Computed values

* olivine GeLiO₄Sc: r2SCAN volume 11.3 Å³/atom
* ullmannite-type PdSSb (P2₁3): r2SCAN volume 20.3 Å³/atom